First-principles data

| Crystal | Symmetry | Case | Functional | Remark | Result |
|---|---|---|---|---|---|
| BaAuSn3 | I4mm, no. 107 | (001)-plane biaxial strain: -3%, cell clamped out of plane | MACE-MPA-0 (machine-learned potential) | - | E_strain 19.11 meV/atom; mean in-plane stress σ∥ (positive = tensile) -3.701 GPa |
| Sn3HfS3Se5 | P3m1, no. 156 | - | r2SCANh | - | calculated min. direct gap 1.891 eV; optical transition energy (median) 5.573 eV |
| Ge3Si4C3 | Cm, no. 8 | under 16 GPa | PBEsol | - | calculated band gap Eg 0.00 eV |
| In4Al2NAs5 | P3m1 | at 3 GPa | revM06 | - | calculated band gap Eg 1.34 eV |
| Nb10Pb7 | P-31m | - | r2SCAN | - | ρ 10.96 g/cm3; avg. NN distance rNN 2.865 Å; lattice constant a 8.274 Å; c-axis lattice parameter 6.081 Å; mean first-shell distance ⟨R⟩ for the Pb site 3.136 Å |
| SrAsP2 | P-1, no. 2 | in the unit cell of BaAsP2 | PBEsol | - | calculated band gap Eg 0.35 eV |
| Zn7S2Te5 | R3m, no. 160 | - | GW (G0W0 from PBE) | - | calculated band gap Eg 1.26 eV |
| ScAgSe2 | P-3m1 | +2.25% biaxial strain in the (10-10) plane | r2SCAN | - | volume 22.4 Å^3/atom |
| SnSeS | P4/mbm | on the lattice of PbSeS | HISS+SOC | - | density of states within about 0.4 eV of the Fermi energy 0.025 states/eV per atom |
| MnCu4Zn5 | P4/mmm, no. 123 | - | rSCAN | - | magnetization M 0.33 μB/atom |
| BaAl2ZrO6 | P2_1/c, no. 14 | (001) biaxial strain, ε = -1.2% | r2SCAN | - | lattice constant a 5.452 Å; b lattice parameter 5.136 Å; c-axis lattice parameter 10.62 Å; ρ 4.658 g/cm3; avg. NN distance rNN 1.865 Å; shortest Zr–X distance (X in the first shell) 2.005 Å |
| LiTaSe3 | R3c | - | MACE-MPA-0 (machine-learned potential) | - | volume 22.4 Å^3/atom |
| Hf2Ti2Mn3Ir | Pmmm, no. 47 | - | r2SCAN | doubtful | magnetization M 0.18 μB/atom |
| TaReTe4 | Amm2, no. 38 | - | HSEsol | - | calculated band gap Eg 0.00 eV |
| PbHfSiO5 | C2/c, no. 15 | (100) biaxial strain, ε = +1.5% | HSE06 | doubtful | average electron effective mass 1.38 mₑ |
| ordered ZnSe0.2Te0.8 | I-4m2, no. 119 | - | MACE-MPA-0 (machine-learned potential) | - | minimum optical phonon frequency ω_min at the Γ point (imaginary modes negative) 41.61 cm-1 |
| BaAl2TiO6 | R-3, no. 148 | R-3 ordering, 33% unlike pairs | HSE06 | - | ΔEf -3.12 eV atom⁻¹ |
| TaW6Cu | P4/mmm, no. 123 | - | BLYP | - | density of states within about 0.2 eV of the Fermi energy 0.641 states/eV per atom |
| C2N2Te2Se | Pnma, no. 62 | under 1 GPa | rVV10 | doubtful | hole effective mass (harmonic mean over directions) 0.600 mₑ |
| Al2PAs | Pmn21 | +1.2% uniaxial strain along [010] | PBEsol | - | volume 21.8 Å^3/atom |
| TiPt2Se3Te3 | P3m1 | - | HSE06+D3(BJ) | - | ΔEf -0.58 eV atom⁻¹ |
| CsAu | Pm-3m | at 2 GPa | PBEsol | - | hole effective mass (harmonic mean over directions) 0.089 mₑ |
| Ag2AsPO6 | C2/m, no. 12 | - | HSE06 | - | ΔEf -1.28 eV atom⁻¹ |
| Pb2SiGe2 | R3m | on the lattice of Sn2SiGe2 | r2SCAN | - | avg. NN distance rNN 2.527 Å; average distance from the Pb site to its 4 nearest neighbors 2.733 Å |